β-Si₃N₄, C_Si, charge -2, C relaxed off the site, no free-carrier scattering, 1e20 defects/cm³, averaged over directions
functional: HSE06 (partly with r²SCAN force constants) + T-matrix and Boltzmann transport
remark: the same calculation in r2SCAN missed its lab check on dopants that give free carriers; this method makes the pure crystal's conductivity far too high
phonon thermal conductivity at room temperature with the defect's mass mismatch but unchanged force constants: 183 W m-1 K-1